First-principles data

With DFT-HSE06, we obtain for CuZnBi [Cmcm] a computed band-gap energy of 0.00 eV. With DFT-HSE06, we obtain for Cu2Al5 [C2/m] a computed band-gap energy of 0.00 eV. Calculations on Ta4Nb4MnFe [Cmmm] (+2.4% uniaxial strain along [010], other dimensions held) with MACE-MPA-0 (machine-learned potential) (remark: without LO-TO splitting) yield a top zone-centre optical mode of 235 cm-1. Calculations on Al2TeSSe [Cc] with DFT-PBEsol yield a hole eff. mass (directional harmonic avg.) of 0.553 mₑ, a Hill shear modulus of 14.94 GPa, a Hill Young's modulus E_H of 37.02 GPa, a Poisson's ratio ν_H in the Hill approximation of 0.239 and a longitudinal sound speed in the polycrystalline material of 3.540 km s⁻¹. With DFT-r2SCAN, we obtain for Ga3Al2N4P [Cm] (-1% biaxial strain in the (010) plane) a computed band-gap energy of 1.02 eV. With DFT (LDA), we obtain for Pd3Ag [Pm-3m] (-0.75% biaxial strain in the (001) plane) (remark: doubtful) an average band velocity magnitude at E_F of 3.036 10⁵ m/s. With SCAN, we obtain for Li3Sc3Ag3AlGa2 [Imm2] (remark: doubtful: it includes the strain energy of another functional's geometry) a ΔH_f of -0.46 eV/atom. With DFT-PBEsol, we obtain for Sr2SSe [P4/mmm] (-2.25% biaxial strain in the (110) plane) an energy relative to the unstrained structure of 12.48 meV/atom and an average in-plane stress (tensile positive) of -3.298 GPa. Calculations on MnAl5 [P-62m] (+1.5% biaxial strain in the (0001) plane) with DFT (LDA) (remark: doubtful) yield an energy relative to the unstrained structure of 5.375 meV/atom. Calculations on Cu4Si [I4/m] with DFT (LDA) yield an atomic volume of 11.1 Å³ per atom. Calculations on ScTi3Ag4 [I4mm] with DFT-r2SCAN yield a ΔH_f of -0.06 eV/atom. With HISS, we obtain for Al6P2As3Sb [P-4m2] (remark: doubtful) an average electron effective mass of 0.31 mₑ. Calculations on Li2InGaSe4 [I-4] (at 1.5 GPa) with DFT-PBEsol yield an atomic volume of 23.5 Å³ per atom. With DFT-HSE06, we obtain for Co8N [Fm-3m] (+1.5% shear strain between [001] and [110]) a computed band-gap energy of 0.00 eV. With DFT-PBEsol, we obtain for Zr4RuPd [P4/mmm] a single-crystal elastic constant C33 of 173.8 GPa, a single-crystal elastic constant C44 of 69.55 GPa, a Poisson's ratio ν_H in the Hill approximation of 0.317, a longitudinal sound speed in the polycrystalline material of 5.131 km s⁻¹, an isotropic aggregate V_S of 2.655 km s⁻¹ and a Debye temperature (elastic) of 332.1 K. Calculations on 2H-YCuO2 [P6_3/mmc] (+1% biaxial strain in the (0001) plane) with DFT-PBEsol yield a min. optical phonon freq. at Γ (imag. as negative) of 37.27 cm-1, an average high-frequency dielectric constant of 5.044, a n_∞ (orientational average) of 2.246 and an extraordinary minus ordinary refractive index of -0.137.